Simulation summary

| Compound | Symmetry | Functional | Remark | Result |
|---|---|---|---|---|
| GeC | R-3m | PBEsol on HSE06 bands + spin-orbit coupling | doubtful | electron mobility along the c axis at 300 K 601.5 cm²/(V s); 300 K electron mobility, perpendicular to the plane of strain 601.5 cm²/(V s); isotropically averaged hole mobility (T = 300 K) 547.3 cm²/(V s); μ$_h$ (⊥ c, 300 K) 767.0 cm²/(V s); hole mobility along the c axis at 300 K 107.7 cm²/(V s); mean mobility of holes parallel to the strained plane at 300 K 767.0 cm²/(V s) |
| C2 Ge1 Si1 | P$\bar{4}$m2 | PBEsol on HSE06 bands + spin-orbit coupling | - | electron mobility along the c axis at 300 K 1990 cm²/(V s) |